ωB97M-V//ωB97X-D3(BJ) gives the gas-phase dissociation MoCp(NH2)⁻ → MoCp + NH2⁻ (remark: not checked against measurements) a 0 K dissociation energy of 3.95 eV.

r2SCAN+rVV10 gives individual Co atom on free-standing graphene with a pore-6 defect (six atoms of one ring removed) and 6 N substitutionals on the rim sites (remark: this method missed its lab check) a binding energy at the most stable site, relative to the free atom (positive = bound) of 4.40 eV, an energy of the Co atom at its global minimum site, bulk Co as reference of 0.50 eV and a most favorable site energy, adatom on the perfect sheet as reference of -3.57 eV.